First-principles data

r²SCAN+rVV10 run on BF3 adsorbed on bare Ni(111), coverage 1.20 per nm², intact finished: adsorption-induced deformation energy of the surface = 0.00 eV, deformation energy of the adsorbate = 0.01 eV, interaction energy of the strained adsorbate and surface in the distortion/interaction analysis = -0.32 eV, nonlocal dispersion contribution to the adsorption energy = -0.19 eV, ΔZPVE upon adsorption = 0.00 eV, largest harmonic wavenumber of the adsorbed species = 1421 cm⁻¹
r²SCAN+rVV10 run on NH2 on the fluorinated anatase TiO2(101) surface, terminal F 5.2 nm⁻², bridging F 5.2 nm⁻², molecularly adsorbed at 0.86 per nm² finished: adsorption-induced deformation energy of the surface = 0.85 eV, deformation energy of the adsorbate = 0.04 eV, interaction energy of the strained adsorbate and surface in the distortion/interaction analysis = -1.43 eV, nonlocal dispersion contribution to the adsorption energy = -0.15 eV, ΔZPVE upon adsorption = 0.14 eV, largest harmonic wavenumber of the adsorbed species = 3536 cm⁻¹
r²SCAN+rVV10 run on HfCl4 adsorbed on AlN(0001), with NH2 on three in four of the top Al atoms and NH3 on the rest, coverage 1.00 per nm², intact (remark: the slab has an unscreened polarization field) finished: adsorption-induced deformation energy of the surface = 2.72 eV, deformation energy of the adsorbate = 3.71 eV, interaction energy of the strained adsorbate and surface in the distortion/interaction analysis = -8.14 eV, nonlocal dispersion contribution to the adsorption energy = -0.59 eV, ΔZPVE upon adsorption = 0.03 eV, largest harmonic wavenumber of the adsorbed species = 299 cm⁻¹
r²SCAN+rVV10 run on SiH4 adsorbed on GaN(10-10) with one NH2 on each top Ga and one H on each top N, molecularly adsorbed at 1.01 per nm² finished: adsorption-induced deformation energy of the surface = 0.02 eV, deformation energy of the adsorbate = 0.01 eV, interaction energy of the strained adsorbate and surface in the distortion/interaction analysis = -0.31 eV, nonlocal dispersion contribution to the adsorption energy = -0.17 eV, ΔZPVE upon adsorption = 0.05 eV, largest harmonic wavenumber of the adsorbed species = 2243 cm⁻¹
r²SCAN+rVV10 run on BuSH adsorbed on bare NiSi(010), in the setting Pnma, whose b is the shortest axis, coverage 0.89 per nm², intact (remark: the thin slab distorts; the surface is metastable, as it has a lower form; at best metastable, as a reacted form is lower in r2SCAN+rVV10) finished: adsorption-induced deformation energy of the surface = 0.16 eV, deformation energy of the adsorbate = 0.05 eV, interaction energy of the strained adsorbate and surface in the distortion/interaction analysis = -1.56 eV, nonlocal dispersion contribution to the adsorption energy = -0.45 eV
r²SCAN+rVV10 run on O2 adsorbate on NH2/NH-terminated β-Si3N4(0001) (6.0 NH2 nm⁻², 6.0 NH nm⁻²), molecularly adsorbed at 0.67 per nm² finished: adsorption-induced deformation energy of the surface = 0.00 eV, deformation energy of the adsorbate = 0.00 eV, interaction energy of the strained adsorbate and surface in the distortion/interaction analysis = -0.13 eV, nonlocal dispersion contribution to the adsorption energy = -0.09 eV, ΔZPVE upon adsorption = 0.01 eV, largest harmonic wavenumber of the adsorbed species = 1615 cm⁻¹
r²SCAN+rVV10 run on SOCl2/NH-terminated TiN(111), NH filling the next N layer, molecularly adsorbed at 1.08 per nm² (remark: an idealized termination; at best metastable, as a reacted form is lower in r2SCAN+rVV10; a bond of the surface opens) finished: adsorption-induced deformation energy of the surface = 2.99 eV, deformation energy of the adsorbate = 2.45 eV, interaction energy of the strained adsorbate and surface in the distortion/interaction analysis = -7.33 eV, nonlocal dispersion contribution to the adsorption energy = -0.24 eV, ΔZPVE upon adsorption = -0.01 eV, largest harmonic wavenumber of the adsorbed species = 804 cm⁻¹
r²SCAN+rVV10 run on atomic O adsorbed on hydroxylated wurtzite ZnO(0001), with 5.6 bridging OH per nm², coverage 0.92 per nm² (remark: the slab has an unscreened polarization field; a bond of the surface opens) finished: adsorption-induced deformation energy of the surface = 1.46 eV, interaction energy of the strained adsorbate and surface in the distortion/interaction analysis = -3.83 eV, nonlocal dispersion contribution to the adsorption energy = -0.07 eV, ΔZPVE upon adsorption = 0.08 eV, largest harmonic wavenumber of the adsorbed species = 887 cm⁻¹
r²SCAN+rVV10 run on HfCp2Cl2 adsorbed on W(110), with half a layer of O in threefold hollows (2×1), molecularly adsorbed at 0.88 per nm² finished: adsorption-induced deformation energy of the surface = 0.47 eV, deformation energy of the adsorbate = 1.35 eV, interaction energy of the strained adsorbate and surface in the distortion/interaction analysis = -3.41 eV, nonlocal dispersion contribution to the adsorption energy = -1.05 eV
r²SCAN+rVV10 run on Ti(OMe)4 adsorbed on bare Cu(111), molecularly adsorbed at 1.14 per nm² finished: adsorption-induced deformation energy of the surface = 0.11 eV, deformation energy of the adsorbate = 0.33 eV, interaction energy of the strained adsorbate and surface in the distortion/interaction analysis = -1.66 eV, nonlocal dispersion contribution to the adsorption energy = -0.74 eV
r²SCAN+rVV10 run on NF3/a-HfO2 with 6.7 surface OH groups per nm², molecularly adsorbed at 0.84 per nm² (remark: one small patch, and a learned potential made the glass) finished: adsorption-induced deformation energy of the surface = 0.01 eV, deformation energy of the adsorbate = 0.01 eV, interaction energy of the strained adsorbate and surface in the distortion/interaction analysis = -0.52 eV, nonlocal dispersion contribution to the adsorption energy = -0.26 eV, ΔZPVE upon adsorption = 0.03 eV, largest harmonic wavenumber of the adsorbed species = 1056 cm⁻¹
r²SCAN+rVV10 run on HfCp(NMe2)3 adsorbed on α-quartz SiO2(0001) with 9.7 geminal silanols per nm², molecularly adsorbed at 0.70 per nm² (remark: at best metastable, as a reacted form is lower in r2SCAN+rVV10) finished: adsorption-induced deformation energy of the surface = 0.26 eV, deformation energy of the adsorbate = 0.14 eV, interaction energy of the strained adsorbate and surface in the distortion/interaction analysis = -1.24 eV, nonlocal dispersion contribution to the adsorption energy = -0.60 eV
r²SCAN+rVV10 run on AlMe3 adsorbed on InP(100)-(2×2), ending in P dimers with one H each, molecularly adsorbed at 0.72 per nm² (remark: at best metastable, as a reacted form is lower in r2SCAN+rVV10) finished: adsorption-induced deformation energy of the surface = 0.10 eV, deformation energy of the adsorbate = 0.24 eV, interaction energy of the strained adsorbate and surface in the distortion/interaction analysis = -1.45 eV, nonlocal dispersion contribution to the adsorption energy = -0.32 eV
r²SCAN+rVV10 run on WOCl4 adsorbed on a free monolayer of MoS2, coverage 0.72 per nm², intact finished: adsorption-induced deformation energy of the surface = 0.00 eV, deformation energy of the adsorbate = 0.00 eV, interaction energy of the strained adsorbate and surface in the distortion/interaction analysis = -0.53 eV, nonlocal dispersion contribution to the adsorption energy = -0.41 eV, ΔZPVE upon adsorption = 0.01 eV, largest harmonic wavenumber of the adsorbed species = 1060 cm⁻¹
r²SCAN+rVV10 run on SiMe3(OMe) adsorbed on bare RuO2(110), coverage 0.85 per nm², intact (remark: the slab's magnetism is unchecked; the slab's magnetism is probably much exaggerated; at best metastable, as a reacted form is lower in r2SCAN+rVV10) finished: adsorption-induced deformation energy of the surface = 0.12 eV, deformation energy of the adsorbate = 0.24 eV, interaction energy of the strained adsorbate and surface in the distortion/interaction analysis = -2.39 eV, nonlocal dispersion contribution to the adsorption energy = -0.63 eV
r²SCAN+rVV10 run on HBr precursor or reactant on an unpassivated β-Mo2N(001) surface, molecularly adsorbed at 0.69 per nm² (remark: the surface is metastable, as it has a lower form; at best metastable, as a reacted form is lower in r2SCAN+rVV10) finished: adsorption-induced deformation energy of the surface = 0.07 eV, deformation energy of the adsorbate = 0.01 eV, interaction energy of the strained adsorbate and surface in the distortion/interaction analysis = -0.65 eV, nonlocal dispersion contribution to the adsorption energy = -0.20 eV, ΔZPVE upon adsorption = 0.03 eV, largest harmonic wavenumber of the adsorbed species = 2331 cm⁻¹
r²SCAN+rVV10 run on NF3 precursor or reactant on an unpassivated β-Ga2O3(010) surface, molecularly adsorbed at 0.73 per nm² (remark: the surface is metastable, as it has a lower form; at best metastable, as a reacted form is lower in r2SCAN+rVV10) finished: adsorption-induced deformation energy of the surface = 0.03 eV, deformation energy of the adsorbate = 0.03 eV, interaction energy of the strained adsorbate and surface in the distortion/interaction analysis = -0.59 eV, nonlocal dispersion contribution to the adsorption energy = -0.20 eV, ΔZPVE upon adsorption = 0.04 eV, largest harmonic wavenumber of the adsorbed species = 1084 cm⁻¹
r²SCAN+rVV10 run on HF on the clean W-terminated WC(0001) surface, molecularly adsorbed at 1.14 per nm² finished: adsorption-induced deformation energy of the surface = 0.02 eV, deformation energy of the adsorbate = 0.05 eV, interaction energy of the strained adsorbate and surface in the distortion/interaction analysis = -0.51 eV, nonlocal dispersion contribution to the adsorption energy = -0.11 eV, ΔZPVE upon adsorption = 0.02 eV, largest harmonic wavenumber of the adsorbed species = 3159 cm⁻¹
r²SCAN+rVV10 run on HF adsorbed on bare Rh(111), coverage 1.01 per nm², intact finished: adsorption-induced deformation energy of the surface = 0.01 eV, deformation energy of the adsorbate = 0.01 eV, interaction energy of the strained adsorbate and surface in the distortion/interaction analysis = -0.30 eV, nonlocal dispersion contribution to the adsorption energy = -0.10 eV, ΔZPVE upon adsorption = 0.02 eV, largest harmonic wavenumber of the adsorbed species = 3718 cm⁻¹
r²SCAN+rVV10 run on atomic F adsorbed on GaAs(100)-(2×2), ending in As-S pairs, coverage 0.78 per nm² (remark: a bond of the surface opens) finished: adsorption-induced deformation energy of the surface = 1.31 eV, interaction energy of the strained adsorbate and surface in the distortion/interaction analysis = -4.56 eV, nonlocal dispersion contribution to the adsorption energy = -0.05 eV, ΔZPVE upon adsorption = 0.05 eV, largest harmonic wavenumber of the adsorbed species = 555 cm⁻¹
r²SCAN+rVV10 run on SiH4 adsorbed on bare Mo(110), coverage 0.89 per nm², intact (remark: partly dissociated, with a bond stretched by over 18%; at best metastable, as a reacted form is lower in r2SCAN+rVV10) finished: adsorption-induced deformation energy of the surface = 0.17 eV, deformation energy of the adsorbate = 2.63 eV, interaction energy of the strained adsorbate and surface in the distortion/interaction analysis = -5.58 eV, nonlocal dispersion contribution to the adsorption energy = -0.28 eV, ΔZPVE upon adsorption = -0.03 eV, largest harmonic wavenumber of the adsorbed species = 2216 cm⁻¹
r²SCAN+rVV10 run on adsorbed O atom on the bare (0001) surface of rhenium, 0.95/nm² coverage finished: adsorption-induced deformation energy of the surface = 0.18 eV, interaction energy of the strained adsorbate and surface in the distortion/interaction analysis = -6.92 eV, nonlocal dispersion contribution to the adsorption energy = -0.13 eV, ΔZPVE upon adsorption = 0.08 eV, largest harmonic wavenumber of the adsorbed species = 536 cm⁻¹
r²SCAN+rVV10 run on EtOH adsorbed on Ge(100)-(2×1), with one OH and one H on each dimer, and every OH on the same side of the row, molecularly adsorbed at 0.78 per nm² finished: adsorption-induced deformation energy of the surface = 0.06 eV, deformation energy of the adsorbate = 0.01 eV, interaction energy of the strained adsorbate and surface in the distortion/interaction analysis = -0.89 eV, nonlocal dispersion contribution to the adsorption energy = -0.20 eV
r²SCAN+rVV10 run on BH3 adsorbed on H-terminated Si(100)-(2×1) with one H per dimer atom, molecularly adsorbed at 0.85 per nm² finished: adsorption-induced deformation energy of the surface = 0.33 eV, deformation energy of the adsorbate = 0.51 eV, interaction energy of the strained adsorbate and surface in the distortion/interaction analysis = -1.70 eV, nonlocal dispersion contribution to the adsorption energy = -0.12 eV, ΔZPVE upon adsorption = 0.12 eV, largest harmonic wavenumber of the adsorbed species = 2614 cm⁻¹
r²SCAN+rVV10 run on SiH3Cl on Ru(0001) bearing a (2×2) quarter layer of O at hcp sites, molecularly adsorbed at 0.99 per nm² (remark: at best metastable, as a reacted form is lower in r2SCAN+rVV10) finished: adsorption-induced deformation energy of the surface = 0.03 eV, deformation energy of the adsorbate = 0.04 eV, interaction energy of the strained adsorbate and surface in the distortion/interaction analysis = -0.89 eV, nonlocal dispersion contribution to the adsorption energy = -0.35 eV, ΔZPVE upon adsorption = 0.02 eV, largest harmonic wavenumber of the adsorbed species = 2289 cm⁻¹
r²SCAN+rVV10 run on CO2 over Ir(111) partly covered by a (2×2) O adlayer of one-quarter monolayer in fcc threefold hollows, molecularly adsorbed at 0.98 per nm² finished: adsorption-induced deformation energy of the surface = 0.01 eV, deformation energy of the adsorbate = 0.00 eV, interaction energy of the strained adsorbate and surface in the distortion/interaction analysis = -0.36 eV, nonlocal dispersion contribution to the adsorption energy = -0.21 eV, ΔZPVE upon adsorption = 0.01 eV, largest harmonic wavenumber of the adsorbed species = 2383 cm⁻¹
r²SCAN+rVV10 run on SiBr4 on an initially clean (111) surface of CoSi2, topmost layers Si-Co-Si, molecularly adsorbed at 0.91 per nm² (remark: at best metastable, as a reacted form is lower in r2SCAN+rVV10) finished: adsorption-induced deformation energy of the surface = 0.00 eV, deformation energy of the adsorbate = 0.00 eV, interaction energy of the strained adsorbate and surface in the distortion/interaction analysis = -0.51 eV, nonlocal dispersion contribution to the adsorption energy = -0.38 eV, ΔZPVE upon adsorption = 0.00 eV, largest harmonic wavenumber of the adsorbed species = 490 cm⁻¹
r²SCAN+rVV10 run on pyridine adsorbed on fluorinated rutile SnO2(110), with 4.7 terminal F and 4.7 bridging F per nm², coverage 0.78 per nm², intact finished: adsorption-induced deformation energy of the surface = 1.18 eV, deformation energy of the adsorbate = 0.05 eV, interaction energy of the strained adsorbate and surface in the distortion/interaction analysis = -2.48 eV, nonlocal dispersion contribution to the adsorption energy = -0.36 eV
r²SCAN+rVV10 run on BuNH2 adsorbed on bare θ-TaN(0001), ending in Ta, molecularly adsorbed at 1.12 per nm² (remark: the surface is metastable, as it has a lower form) finished: adsorption-induced deformation energy of the surface = 0.13 eV, deformation energy of the adsorbate = 0.08 eV, interaction energy of the strained adsorbate and surface in the distortion/interaction analysis = -1.98 eV, nonlocal dispersion contribution to the adsorption energy = -0.49 eV
r²SCAN+rVV10 run on SiMe2(NMe2)2 adsorbed on bare Ti(0001), molecularly adsorbed at 0.84 per nm² (remark: the slab's magnetism is unchecked; the slab's magnetism is probably much exaggerated; at best metastable, as a reacted form is lower in r2SCAN+rVV10) finished: adsorption-induced deformation energy of the surface = 0.40 eV, deformation energy of the adsorbate = 0.70 eV, interaction energy of the strained adsorbate and surface in the distortion/interaction analysis = -2.38 eV, nonlocal dispersion contribution to the adsorption energy = -0.71 eV
r²SCAN+rVV10 run on N2H4 adsorbed on Si0.5Ge0.5(100)-(2×1), with one Cl on each dimer atom, coverage 0.82 per nm², intact (remark: one random arrangement of the alloy) finished: adsorption-induced deformation energy of the surface = 1.41 eV, deformation energy of the adsorbate = 0.16 eV, interaction energy of the strained adsorbate and surface in the distortion/interaction analysis = -2.30 eV, nonlocal dispersion contribution to the adsorption energy = -0.28 eV, ΔZPVE upon adsorption = 0.11 eV, largest harmonic wavenumber of the adsorbed species = 3512 cm⁻¹
r²SCAN+rVV10 run on CO adsorbed on bare Al(111), coverage 0.91 per nm², intact finished: adsorption-induced deformation energy of the surface = 0.00 eV, deformation energy of the adsorbate = 0.02 eV, interaction energy of the strained adsorbate and surface in the distortion/interaction analysis = -0.56 eV, nonlocal dispersion contribution to the adsorption energy = -0.10 eV, ΔZPVE upon adsorption = 0.04 eV, largest harmonic wavenumber of the adsorbed species = 2018 cm⁻¹